{"formula": "InMgSrGe2", "sg": "I-4m2", "xc": "r²SCAN", "EFG tensor eigenvalue Vzz for Sr [×10²¹ V/m²]": 2.68, "EFG asymmetry parameter η at the Sr site": 0.00, "magnitude of CQ(Sr) [MHz]": 19.7, "highest Sr NQR frequency [MHz]": 3.29, "EFG tensor eigenvalue Vzz for Mg [×10²¹ V/m²]": -0.22, "EFG asymmetry parameter η at the Mg site": 0.00}
{"formula": "C11H11NO4S", "sg": "P-1", "xc": "r2SCAN+rVV10", "N 2p PDOS per atom integrated over occupied states": 3.4, "N 2p-band center vs. VBM (occupied states) [eV]": -4.62, "S 3p PDOS per atom integrated over occupied states": 1.5, "S 3p-band center vs. VBM (occupied states) [eV]": -7.44}
{"formula": "Zn4Ag3Cu2", "sg": "C2/m", "xc": "r²SCAN", "real relative permittivity (n² − k²) at 633 nm": -16, "ε″(633 nm)": 5.5}
{"formula": "Ag6SiO8S", "sg": "I4_1/amd", "xc": "r²SCAN", "⟨q_Bader⟩(Ag) [e]": 0.64, "⟨q_Bader⟩(Si) [e]": 3.29, "⟨q_Bader⟩(S) [e]": 4.04, "⟨q_Bader⟩(O) [e]": -1.39}